r²SCAN predicts that ferroelectric lithium niobate (R3c, rhombohedral) (at 12 GPa) has a volume change of -7.948 %.

HSE06 predicts that K6O2S (P-31m) (at 1.5 GPa) has a volume change of -7.272 %.

r²SCAN predicts that Pt3Cu2 (R-3m) (at 16 GPa) has a volume change of -5.852 %.

r²SCAN predicts that Mg2STe (P3m1) (at 2 GPa) has a volume change of -3.961 %.

PBEsol predicts that rhombohedral Er₂BiTe (R3̄m, rhombohedral) (at 4.5 GPa) has a volume change of -8.174 %.

r²SCAN predicts that BSi2P (I-42d) (at 4 GPa) has a volume change of -2.942 %.

r2SCAN+rVV10 predicts that trigonal Ti₃S₂Te₄ (P3m1, trigonal) (at 4 GPa) has a volume change of -9.109 %.

r²SCAN predicts that trigonal YScCu₂Ga₂ (P3̄m1, trigonal) (at 3 GPa) has a volume change of -2.956 %.

r²SCAN predicts that rhombohedral GeSi₆C (R3m, rhombohedral) (at 15 GPa) has a volume change of -11.00 %.

r²SCAN gives Pd2Ni4ZnCd5 (I4/mmm) (at 6 GPa) a volume change of -3.961 %.

r²SCAN gives tetragonal Mn₂CoZn (P4mm, tetragonal) (at 5 GPa) a volume change of -6.228 %.

r²SCAN predicts that BaLuO6Br (P312) (at 6 GPa) has a volume change of -6.548 %.

r²SCAN gives tetragonal MgZnO₂ (P4̄m2, tetragonal) (at 3 GPa) a volume change of -2.044 %.

r²SCAN predicts that tetragonal Nb₂Ni₄Al₃Ge₃ (I4/mmm, tetragonal) (at 5 GPa) has a volume change of -2.787 %.

HSE06+D3 gives rhombohedral hafnium diselenide (HfSe₂) (R3̄m, rhombohedral) (at 1 GPa) a volume change of -4.138 %.

r²SCAN gives trigonal CaAl₂C₂ (P3̄m1, trigonal) (at 2 GPa) a volume change of -1.460 %.

r²SCAN gives rhombohedral MgSc₂SnO₆ (R3, rhombohedral) (at 4 GPa) a volume change of -2.216 %.

r²SCAN gives MgZn2F6 (P-31m) (at 16 GPa) a volume change of -11.14 %.

r²SCAN gives tetragonal dinickel boride (Ni₂B) (I4/mcm, tetragonal) (at 6 GPa) a volume change of -2.053 %.

HSE06 gives rhombohedral SrBi₂HfO₆ (R3, rhombohedral) (at 3 GPa) a volume change of -5.538 %.

r²SCAN predicts that hexagonal Zr₂N₂Te (P6₃/mmc, hexagonal) (at 15 GPa) has a volume change of -8.346 %.

r²SCAN gives tetragonal silver lanthanum molybdate (LaAgMo₂O₈) (I4̄, tetragonal) (at 20 GPa) a volume change of -15.42 %.

r²SCAN predicts that In5NP2As2 (R3m) (at 2 GPa) has a volume change of -2.709 %.

r²SCAN gives tetragonal Rb₂CdF₂Cl₂ (I4/mmm, tetragonal) (at 6 GPa) a volume change of -12.72 %.

r²SCAN predicts that tetragonal CdSiN₂ (I4̄2d, tetragonal) (at 15 GPa) has a volume change of -6.586 %.

PBEsol predicts that ScAlN2 (I41/amd) (at 12 GPa) has a volume change of -4.703 %.

HSE06+D3 gives AlCl3 (R-3) (at 6 GPa) a volume change of -17.70 %.

PBEsol predicts that tetragonal zirconium germanate (ZrGeO₄) (I4₁/a, tetragonal) (at 15 GPa) has a volume change of -5.748 %.

r²SCAN predicts that Hg2Zn3Se4Te (R3m) (at 2 GPa) has a volume change of -3.338 %.

HSE06+D3 predicts that COS (R3m) (at 4.5 GPa) has a volume change of -28.51 %.

r²SCAN predicts that trigonal In₃NPAs (P3m1, trigonal) (at 1 GPa) has a volume change of -1.306 %.

PBEsol gives rhombohedral YScIn₂N₄ (R3̄m, rhombohedral) (at 15 GPa) a volume change of -6.766 %.